Computed values

Calculations on the Ni2Fe (110) surface (space group I4/mmm, No. 139) (5.3 Å film) with PBE yield a nearest-neighbor distance averaged over all atoms of 2.467 angstrom, a film thickness t from the outermost nuclear positions of 3.550 angstrom and a shortest interatomic distance of 2.457 angstrom.
With PBEsol, we obtain for a neutral Mo vacancy defect (VMo) in Al5Mo (space group P6322, No. 182) (48-atom cell, Al-rich) an E_f of 1.6 eV.